{"formula": "CuWTi2", "sg": "P4/mmm, tetragonal", "case": "neutral Cu monovacancy (V_Cu), pure-element reservoirs, 32-atom supercell", "xc": "r²SCAN", "ΔE_f [eV]": 1.5}
{"formula": "ordered InAs0.4Sb0.6", "sg": "C2/m, monoclinic", "case": "neutral In interstitial (In_i), pure-element reservoirs, 30-atom supercell", "xc": "r²SCAN", "ΔE_f [eV]": 0.4}
{"formula": "CuAu-I-type GaAs0.5Sb0.5", "case": "neutral As-on-Ga antisite defect (As_Ga), pure-element reservoirs, 32-atom supercell", "xc": "r²SCAN", "ΔE_f [eV]": 1.8}
{"formula": "Sr5Cu2O8", "sg": "I4/mmm", "case": "neutral Sr vacancy (site 1 of 2), 45-atom cell, from the pure elements", "xc": "r²SCAN+D4", "ΔE_f [eV]": 7.0}
{"formula": "Al6PAsSb4", "sg": "P1, triclinic", "case": "neutral Sb-on-As antisite defect (Sb_As), pure-element reservoirs, 48-atom supercell", "xc": "PBEsol", "ΔE_f [eV]": 0.6}
{"formula": "NiScMg", "sg": "P4/mmm, tetragonal", "case": "neutral O interstitial (O_i), pure-element reservoirs, 24-atom supercell", "xc": "LDA", "remark": "doubtful: it includes the strain energy of another functional's geometry", "ΔE_f [eV]": -4.6}
{"formula": "Zn5PtLa6", "sg": "C2/m, monoclinic", "case": "neutral Zn monovacancy (V_Zn) (next to 8 La, 2 Pt and 4 Zn), pure-element reservoirs, 36-atom supercell", "xc": "HSE06", "remark": "doubtful: it includes the strain energy of another functional's geometry", "ΔE_f [eV]": 1.0}
{"formula": "CuAuCaGe2", "sg": "I-4m2, tetragonal", "case": "neutral Cu monovacancy (V_Cu), pure-element reservoirs, 25-atom supercell", "xc": "PBEsol", "ΔE_f [eV]": 0.6}
{"formula": "Ag4Cu3", "sg": "I4mm", "case": "neutral Cu vacancy (site 2 of 3), 35-atom cell, Ag-rich", "xc": "SevenNet-l3i5 (machine-learned potential)", "ΔE_f [eV]": 0.5}
{"formula": "Cu2SnCl6", "case": "neutral Cu vacancy in a sheet, 36-atom cell, from the pure elements", "xc": "r²SCAN", "ΔE_f [eV]": 0.1}
{"formula": "Zn2Rh4MgGe", "sg": "P4/mmm, tetragonal", "case": "neutral Zn-on-Rh antisite defect (Zn_Rh), pure-element reservoirs, 32-atom supercell", "xc": "PBEsol", "ΔE_f [eV]": 0.8}
{"formula": "La2ScAg", "sg": "P4mm", "case": "neutral Sc-on-Ag antisite, 32-atom cell, from the pure elements", "xc": "r²SCAN", "ΔE_f [eV]": 1.0}
{"formula": "Cd4SSe2Te", "sg": "Pma2, orthorhombic", "case": "neutral Te-on-Se antisite defect (Te_Se) (site 1 of 2), pure-element reservoirs, 32-atom supercell", "xc": "r²SCAN", "ΔE_f [eV]": 0.5}
{"formula": "Sc3As2", "sg": "Pnma, orthorhombic", "case": "neutral As monovacancy (V_As) (7-fold site), As-rich limit, 40-atom supercell", "xc": "PBEsol", "ΔE_f [eV]": 4.1}
{"formula": "MoLiS2", "sg": "P-1, triclinic", "case": "neutral S monovacancy (V_S) (site 2 of 4), pure-element reservoirs, 32-atom supercell", "xc": "LDA", "remark": "doubtful: it includes the strain energy of another functional's geometry", "ΔE_f [eV]": 4.3}
{"formula": "Ge4Si11C", "sg": "Cm, monoclinic", "case": "neutral Ge monovacancy (V_Ge) (site 2 of 4), pure-element reservoirs, 32-atom supercell", "xc": "LDA", "remark": "doubtful: it includes the strain energy of another functional's geometry", "ΔE_f [eV]": 2.8}
{"formula": "InZn3Hf2", "sg": "Fmmm, orthorhombic", "case": "neutral Zn monovacancy (V_Zn) (next to 6 Hf, 1 In and 4 Zn), pure-element reservoirs, 36-atom supercell", "xc": "r²SCAN", "ΔE_f [eV]": 1.8}
{"formula": "Au9Mg2", "sg": "P-1, triclinic", "case": "neutral Au monovacancy (V_Au) (site 1 of 5), Mg-rich limit, 33-atom supercell", "xc": "HSE06", "remark": "doubtful: it includes the strain energy of another functional's geometry", "ΔE_f [eV]": 0.4}
{"formula": "Ge3Sb2Se2Te4", "sg": "Cm, monoclinic", "case": "neutral Te-on-Ge antisite defect (Te_Ge) (site 2 of 3), pure-element reservoirs, 33-atom supercell", "xc": "HSE06", "remark": "doubtful: it includes the strain energy of another functional's geometry", "ΔE_f [eV]": 0.9}
{"formula": "ordered Cs0.5Rb0.5H", "sg": "P4/mmm, tetragonal", "case": "neutral Rb-on-Cs antisite defect (Rb_Cs), pure-element reservoirs, 32-atom supercell", "xc": "LDA", "remark": "doubtful: it includes the strain energy of another functional's geometry", "ΔE_f [eV]": 0.3}
{"formula": "In2Ni3PdZr2", "sg": "P-4m2, tetragonal", "case": "neutral Zr-on-In antisite defect (Zr_In), pure-element reservoirs, 32-atom supercell", "xc": "GAM", "remark": "doubtful: it includes the strain energy of another functional's geometry", "ΔE_f [eV]": 1.1}
{"formula": "PtRu2W", "sg": "P4/mmm, tetragonal", "case": "neutral Pt monovacancy (V_Pt), pure-element reservoirs, 32-atom supercell", "xc": "PBEsol", "ΔE_f [eV]": 3.9}
{"formula": "Mo2WC3", "sg": "P-62m, hexagonal", "case": "neutral B interstitial (B_i), pure-element reservoirs, 36-atom supercell", "xc": "HSE06", "remark": "doubtful: it includes the strain energy of another functional's geometry", "ΔE_f [eV]": 0.3}
{"formula": "Pb5HgTe6", "sg": "C2/m", "case": "neutral Te vacancy (site 1 of 2), 36-atom cell, from the pure elements", "xc": "LDA", "remark": "doubtful: it includes the strain energy of another functional's geometry", "ΔE_f [eV]": 1.4}